Computed values

compound & symmetry & case & method & dissolution energy of niobium [eV] & heat of solution of niobium at its solubility limit [eV] & misfit volume of Nb [Å^3] \\
\hline
orthorhombic tungsten semicarbide & - & Nb at infinite dilution & DFT-r2SCAN & -1.13 & -0.14 & 1.9 \\
ScHf6N8 & Fm-3m & dilute Nb solute & DFT-r2SCAN & -1.00 & 0.43 & 0.6 \\